Computed values

compound; case; method; remark; quadrupole coupling C_Q of ¹⁷O [MHz]
InGaZnO₄ in a low-density amorphous state at 4.75 g/cm³; O atom (bonded to 1 In, 1 Ga and 1 Zn at 1.81 to 2.09 Å), sample 4, generated by quenching, no defect introduced; HSE06 on r2SCAN geometries; "such values missed their lab check; a learned potential made the glass"; 3.97